Calculated properties

## clean GaAs(001)-(2×4)β2, neutral N atom on As's site, 2.55 nm² cell
r2SCAN+rVV10 results
remark: this method missed its lab check
E_seg (layer 7 → layer 1), negative if favorable: 0.11 eV
segregation energy from the seventh atomic layer to the third atomic layer (a fourfold site) (negative if favourable): -0.54 eV
segregation energy from the seventh atomic layer to the third atomic layer (a threefold site next to one anion) (negative if favourable): 0.28 eV
seventh-to-fifth-layer segregation energy, negative if favorable: -0.27 eV